Calculated properties

According to HISS, oxygen interstitial near the heterointerface of an amorphous HfO<sub>2</sub> film on amorphous In<sub>2</sub>O<sub>3</sub> (0.3 Å into the amorphous HfO2 from interface 2, bonded to 1 Hf + 2 O at charge +2, bonded to 3 Hf at charge -2) (remark: one site in one model; shallow levels aren't counted; includes a wider rearrangement of the stack; its depth differs with its charge) has a most stable defect charge state with the Fermi energy at the amorphous In<sub>2</sub>O<sub>3</sub> valence-band edge of 2 e and a stable charge state at the CBM of amorphous In<sub>2</sub>O<sub>3</sub> of -2 e.